Simulation summary

HSE06 on r²SCAN geometries gives an O atom (bonded to 1 In, 1 Ga and 1 Zn at 1.83 to 2.10 Å) (the higher in coupling of 2 such) in a-InGaZnO4 obtained at a quenching rate of 3 K ps⁻¹ (pristine, quenched model 1) (remark: such values missed their lab check; a learned potential made the glass) a quadrupole coupling C_Q of ¹⁷O of 5.09 MHz.